DFT results

When the reaction SiH4(g) → SiH3* + H* (dissociative adsorption) at the two atoms of one dimer (bare Ge and bare Ge) on otherwise chlorine-covered germanium (001)-(2×1) surface (2.56 nm² supercell) is calculated with transition-state theory on rev-vdW-DF2//r2SCAN+rVV10 (remark: r2SCAN+rVV10 missed its lab check on barriers; the adsorbed state is at another site), the log10 of the rate constant in s⁻¹ from the adsorbed state at 300 °C is 6.6, the log10 of the rate constant in s⁻¹ from the adsorbed state at 400 °C is 7.7 and the log10 of the rate constant in s⁻¹ from the adsorbed state at 500 °C is 8.5. When the reaction CH3* + H* → CH4(g) (recombinative desorption) at two bonded surface atoms (Si-CH3 and Ge-H) on otherwise hydrogen-terminated Si(110) surface (1.25 nm² supercell) is calculated with transition-state theory on r2SCAN+rVV10 (remark: this method missed its lab check on barriers; a higher saddle may lie on the way), the log10 of the rate constant in s⁻¹ at 400 °C is -6.0, the log10 of the rate constant in s⁻¹ at 600 °C is -1.5, the log10 of the rate constant in s⁻¹ at 800 °C is 1.3 and the log10 of the rate constant in s⁻¹ at 1000 °C is 3.2. We ran transition-state theory on HSE06-D3(BJ)//r2SCAN+rVV10 on the reaction SiH3* + H* → SiH2* + H2(g) (elimination from an adsorbed fragment; the group's H leaves with the other site's H, and its Si atom bonds to that site) at two neighbouring top atoms (Si-SiH3 and Si-H) on otherwise H-covered 4H-SiC(0001) (0.98 nm² cell) (remark: not checked against measurements) and found that its log₁₀(k/s⁻¹) for barrier crossing at 1100 °C is 1.9, its log₁₀(k/s⁻¹) for barrier crossing at 1350 °C is 3.6 and its log₁₀(k/s⁻¹) for barrier crossing at 1600 °C is 4.8. We ran transition-state theory on HSE06-D3(BJ)//r2SCAN+rVV10 on the reaction O-SiH(NMe2)2* + H2O2 → O-Si(NMe2)2(OH)* + H2O (oxidant's insertion; following O-H* + SiH(NMe2)3 → O-SiH(NMe2)2* + HNMe2; the grafted Si is bonded to one O of the surface) on α-cristobalite SiO<sub>2</sub>(101) terminated by 4.9 non-geminal single silanol groups per nm² (1.63 nm² supercell) (remark: not checked against measurements) and found that its log10 of the rate constant in s⁻¹ from the adsorbed state at 300 °C is 2.9 and its log10 of the rate constant in s⁻¹ from the adsorbed state at 400 °C is 4.5. When the reaction Si3H8(g) → Si2H5* + SiH3* (dissociative adsorption) at two bonded surface atoms (bare Si and bare Si) on otherwise hydrogen-terminated Si(110) surface (1.25 nm² supercell) is calculated with transition-state theory on HSE06-D3(BJ)//r2SCAN+rVV10 (remark: r2SCAN+rVV10 missed its lab check on barriers; a lower path may exist), the log10 of the rate constant in s⁻¹ from the adsorbed state at 800 °C is 10.5 and the log10 of the rate constant in s⁻¹ from the adsorbed state at 1000 °C is 10.8. When the etch step *RuO3 + *Cl → RuO3Cl(g) (the Ru is an adatom, and takes Cl from the terrace) on Ru(0001) + 4.0 Cl nm⁻² (terrace) (1.01 nm² supercell) is calculated with transition-state theory on RPBE//r2SCAN+rVV10 (remark: not checked against measurements; a higher saddle may lie on the way; a lower path may exist; a structure isn't fully relaxed; the products lie above the transition state), the log10 of the rate constant for crossing the barrier (in s⁻¹) at 25 °C is -1.2, the log10 of the rate constant for crossing the barrier (in s⁻¹) at 250 °C is 5.2 and the log10 of the rate constant for crossing the barrier (in s⁻¹) at 600 °C is 8.6. When the reaction O-H* + O-Hf(NEt2)3* → (O)2Hf(NEt2)2* + HNEt2 (later ligand exchange; following O-H* + Hf(NEt2)4 → O-Hf(NEt2)3* + HNEt2; the grafted Hf is bonded to two O of the surface) on m-HfO<sub>2</sub>(-111) surface with mixed hydroxylation, 2.3 bridging and 2.3 terminal OH per nm² (1.31 nm² supercell) is calculated with transition-state theory on RPBE//r2SCAN+rVV10 (remark: r2SCAN+rVV10 missed its lab check on barriers; a higher saddle may lie on the way; the products lie above the transition state), the log10 of the rate constant in s⁻¹ at 100 °C is 8.4, the log10 of the rate constant in s⁻¹ at 200 °C is 9.4, the log10 of the rate constant in s⁻¹ at 300 °C is 10.0 and the log10 of the rate constant in s⁻¹ at 400 °C is 10.5. We ran transition-state theory on RPBE//r2SCAN+rVV10 on the reaction H* + H* → H2(g) (recombinative desorption) at the two atoms of one dimer (Si-H and Si-H) on otherwise clean Si(001)-2×1, with one As atom in the nearest like top site that isn't bonded to the site (2.36 nm² cell) (remark: r2SCAN+rVV10 missed its lab check on barriers) and found that its log10 of the rate constant in s⁻¹ at 400 °C is -4.2, its log10 of the rate constant in s⁻¹ at 600 °C is -0.2, its log10 of the rate constant in s⁻¹ at 800 °C is 2.4 and its log10 of the rate constant in s⁻¹ at 1000 °C is 4.2. When the etch step *TiF + *O + HF(g) + H2O(g) → *TiF-F + *O-H + H2O(g) (HF splitting its H-F bond over TiF and O, with H2O as the proton's relay) on fluorinated anatase TiO2(001), with 4.7 terminal F per nm² (1.28 nm² supercell) is calculated with transition-state theory on r2SCAN+rVV10 (remark: not checked against measurements; a barrierless path may exist; a higher saddle may lie on the way; the products lie above the transition state; the saddle covers only a later part of the step), the log10 of the rate constant for crossing the barrier from the initial state, in s⁻¹, at 25 °C is 11.4, the log10 of the rate constant for crossing the barrier from the initial state, in s⁻¹, at 250 °C is 11.8 and the log10 of the rate constant for crossing the barrier from the initial state, in s⁻¹, at 600 °C is 12.0. We ran transition-state theory on HSE06-D3(BJ)//r2SCAN+rVV10 on the reaction 2 N (adatoms) → N2(g) (desorption of a group V dimer) at two adatoms in neighbouring hollows (bare N and bare N) on clean GaN(0001) with N adatoms, strained by +1.5% in its plane (not counting the cost of moving one adatom there from the 2×2 pattern, 1.08 nm² cell) (remark: not checked against measurements; a spin crossing wasn't calculated; its electronic state is in doubt) and found that its log10 of the rate constant in s⁻¹ at 700 °C is -2.8, its log10 of the rate constant in s⁻¹ at 900 °C is 0.1 and its log10 of the rate constant in s⁻¹ at 1100 °C is 2.1. We ran transition-state theory on r2SCAN+rVV10 on the etch step *WOF3 + *F → WOF4(g) (the W is an adatom, and takes F from the terrace) on W(110) with 3.5 F per nm² on its terrace (1.13 nm² cell) (remark: not checked against measurements; a higher saddle may lie on the way; the products lie above the transition state) and found that its log10 of the rate constant for crossing the barrier (in s⁻¹) at 25 °C is -3.8, its log10 of the rate constant for crossing the barrier (in s⁻¹) at 250 °C is 3.2 and its log10 of the rate constant for crossing the barrier (in s⁻¹) at 600 °C is 6.8. We ran transition-state theory on RPBE//r2SCAN+rVV10 on the reaction N-H* + N-Si(SiCl3)Cl2* → (N)2Si(SiCl3)Cl* + HCl (later ligand exchange; following N-H* + Si2Cl6 → N-Si(SiCl3)Cl2* + HCl; the grafted Si is bonded to one NH of the surface; SiCl3 = trichlorosilyl) on beta-Si<sub>3</sub>N<sub>4</sub> (0001) surface, 6.0 NH<sub>2</sub>/nm² + 6.0 NH/nm² (1.50 nm² supercell) (remark: r2SCAN+rVV10 missed its lab check on barriers; may be largely strain; the products lie above the transition state; the saddle may be that of another motion) and found that its log10 of the rate constant in s⁻¹ at 100 °C is -5.1, its log10 of the rate constant in s⁻¹ at 200 °C is -1.1, its log10 of the rate constant in s⁻¹ at 300 °C is 1.6 and its log10 of the rate constant in s⁻¹ at 400 °C is 3.5. We ran transition-state theory on HSE06-D3(BJ)//r2SCAN+rVV10 on the reaction O-H* + MoO2Cl2 → O-MoO2Cl* + HCl (first ligand exchange) on non-crystalline InGaZnO<sub>4</sub> with 6.9 surface OH per nm² (1.16 nm² supercell) (remark: r2SCAN+rVV10 missed its lab check on barriers; one patch of a glass that a learned potential made; the products lie above the transition state) and found that its log10 of the rate constant in s⁻¹ from the adsorbed state at 100 °C is 4.7, its log10 of the rate constant in s⁻¹ from the adsorbed state at 200 °C is 6.4, its log10 of the rate constant in s⁻¹ from the adsorbed state at 300 °C is 7.5 and its log10 of the rate constant in s⁻¹ from the adsorbed state at 400 °C is 8.3. When the reaction NH2* + H* → NH3(g) (recombinative desorption) at an adatom and the nearest rest atom (N-H and Al-NH2) on otherwise H-covered AlN(0001)-2×2 with N adatoms (cell area 1.00 nm²) is calculated with transition-state theory on HSE06-D3(BJ)//r2SCAN+rVV10 (remark: r2SCAN+rVV10 missed its lab check on barriers; the products lie above the transition state), the log₁₀(k/s⁻¹) for barrier crossing at 1100 °C is 5.0, the log₁₀(k/s⁻¹) for barrier crossing at 1350 °C is 6.2 and the log₁₀(k/s⁻¹) for barrier crossing at 1600 °C is 7.0. We ran transition-state theory on r2SCAN+rVV10 on the ligand transfer F* + SiCl2(CH3)2 → Cl* + SiFCl(CH3)2, which hands Cl to a top Al atom (originally bonded to 5 F) on α-AlF<sub>3</sub>(01-12) at the pentacoordinated surface site (1.92 nm² supercell) (remark: this method missed its lab check on barriers; the products lie above the transition state) and found that its log10 of the rate constant (s⁻¹) from the adsorbed state at 150 °C is 8.1, its log10 of the rate constant (s⁻¹) from the adsorbed state at 250 °C is 8.9 and its log10 of the rate constant (s⁻¹) from the adsorbed state at 350 °C is 9.4. We ran transition-state theory on r2SCAN+rVV10 on the reaction Cl* + H* → HCl(g) (recombinative desorption) at neighbouring atoms of two dimers in one row (Si-Cl and Si-H) on otherwise clean Si0.75Ge0.25(001)-2×1, strained to the lattice of Si (−1.0%) (2.36 nm² cell) (remark: this method missed its lab check on barriers; one random arrangement of the alloy; the products lie above the transition state; the saddle may be that of another motion) and found that its log10 of the rate constant in s⁻¹ at 400 °C is -3.0, its log10 of the rate constant in s⁻¹ at 600 °C is 1.0, its log10 of the rate constant in s⁻¹ at 800 °C is 3.6 and its log10 of the rate constant in s⁻¹ at 1000 °C is 5.3. We ran transition-state theory on rev-vdW-DF2//r2SCAN+rVV10 on the etch step *AuF2 + *F → AuF3(g) (the Au is an adatom, and takes F from the terrace) on Au(111) + 3.4 F nm⁻² (terrace) (1.16 nm² supercell) (remark: not checked against measurements; a higher saddle may lie on the way; the products lie above the transition state) and found that its log10 of the rate constant for crossing the barrier (in s⁻¹) at 25 °C is -1.1, its log10 of the rate constant for crossing the barrier (in s⁻¹) at 250 °C is 4.5 and its log10 of the rate constant for crossing the barrier (in s⁻¹) at 600 °C is 7.5. When the reaction Ga(C2H5)3(g) → Ga(C2H5)2* + C2H5* (dissociative adsorption) at the two atoms of one dimer (bare As and bare As) on clean GaAs(001)-β2(2×4) (one of the top dimers, in-plane cell area 2.55 nm²) is calculated with transition-state theory on r2SCAN+rVV10 (remark: this method missed its lab check on barriers), the log10 of the rate constant in s⁻¹ from the adsorbed state at 400 °C is 4.0, the log10 of the rate constant in s⁻¹ from the adsorbed state at 550 °C is 5.5 and the log10 of the rate constant in s⁻¹ from the adsorbed state at 700 °C is 6.6. When the reaction O-H* + Si2Cl6 → O-Si(SiCl3)Cl2* + HCl (first ligand exchange; SiCl3 = trichlorosilyl) on hydroxylated β-Ga<sub>2</sub>O<sub>3</sub>(010) surface (5.8 terminal OH nm⁻², 5.8 bridging OH nm⁻²) (1.37 nm² supercell) is calculated with transition-state theory on rev-vdW-DF2//r2SCAN+rVV10 (remark: r2SCAN+rVV10 missed its lab check on barriers; a lower path may exist), the log10 of the rate constant in s⁻¹ from the adsorbed state at 400 °C is 11.9. We ran transition-state theory on HSE06-D3(BJ)//r2SCAN+rVV10 on the reaction SiH3CH3(g) → SiH2CH3* + H* (dissociative adsorption; SiH2CH3 goes to the Sb atom and H to the Si atom) at the two atoms of one dimer (bare Si and bare Sb) on 2×1 reconstruction of the clean Si(001) surface (2.36 nm² supercell) (remark: r2SCAN+rVV10 missed its lab check on barriers; its electronic state is in doubt) and found that its log10 of the rate constant in s⁻¹ from the adsorbed state at 800 °C is 8.9 and its log10 of the rate constant in s⁻¹ from the adsorbed state at 1000 °C is 9.4. When the reaction Mg (adatom) + Ga (top layer) → Mg (top layer) + Ga (adatom) (an adatom's exchange into the top layer) on clean GaN(11-20) (1.14 nm² cell) is calculated with transition-state theory on r2SCAN+rVV10 (remark: not checked against measurements), the log10 of the rate constant in s⁻¹ at 700 °C is 9.5, the log10 of the rate constant in s⁻¹ at 900 °C is 10.1 and the log10 of the rate constant in s⁻¹ at 1100 °C is 10.5. When the reaction N-H* + N-TiCl3* → (N)2TiCl2* + HCl (later ligand exchange; following N-H* + TiCl4 → N-TiCl3* + HCl; the grafted Ti is bonded to one N and two NH of the surface) on TiN(111), with a full layer of NH in the places of the next N (0.93 nm² supercell) is calculated with transition-state theory on r2SCAN+rVV10 (remark: this method missed its lab check on barriers; the products lie above the transition state), the log10 of the rate constant in s⁻¹ from an intermediate at 100 °C is 5.6, the log10 of the rate constant in s⁻¹ from an intermediate at 200 °C is 7.1, the log10 of the rate constant in s⁻¹ from an intermediate at 300 °C is 8.1 and the log10 of the rate constant in s⁻¹ from an intermediate at 400 °C is 8.8.